Calculated properties

With r2SCAN+rVV10, we obtain for CeRhIn4Sb in P4/mmm a magnetic moment of 0.0 μB/atom.
Calculations on tetragonal Al$_{2}$CaTe$_{4}$ in #125 with HSEsol yield a calculated least direct gap of 2.00 eV and a density of 4.71 g/cm³.
With r²SCAN, we obtain for tetragonal Bi$_{2}$PbSr$_{7}$O$_{2}$ in #139 (no spin) a density of 5.87 g/cm³ and a cohesive energy of 3.83 eV/atom.
Calculations on TeSeO4 in Ima2 with r2SCANh yield a calculated band gap of 4.2 eV.
With r²SCAN, we obtain for Sc3MoN4 in I-43m a magnetic moment of 0.0 μB/atom.
With r2SCAN+rVV10, we obtain for the (110) face of tetragonal Ba$_{6}$Rb$_{2}$Sb$_{5}$HO in #140 a surface energy of 0.6 J/m2.
With r2SCAN+rVV10, we obtain for monoclinic Cd$_{3}$TeS$_{2}$ in #9 a shear modulus of 15 GPa and a Young's modulus of 42 GPa.
Calculations on the (10-12) surface of Hf5Sn3 in P63/mcm with r²SCAN yield a surface energy of 1.6 J/m2.
Calculations on tetragonal Bi$_{2}$RhCa in #129 with LDA yield a density of 9.78 g/cm³, an energy above competing phases of 16 meV/atom and a states at Fermi level of 0.66 per eV per atom.
With r2SCAN+rVV10, we obtain for the (10$\bar{1}$1) face of rhombohedral Hf$_{3}$O in #167 a surface energy of 2.5 J/m2.
With LDA, we obtain for ZrTaN2 in P4/mmm a density of 11.47 g/cm³, an energy above competing phases of 151 meV/atom and a states at Fermi level of 0.38 per eV per atom.
Calculations on hexagonal PdThSi in #186 with r²SCAN yield a shear modulus of 49 GPa and a Young's modulus of 131 GPa.